Simulation summary

Task: estimate the DD-r2SCANH result for GaAlSe2 (space group P-6m2) (-2% biaxial strain in the (0001) plane).
Answer: computed bandgap energy 2.40 eV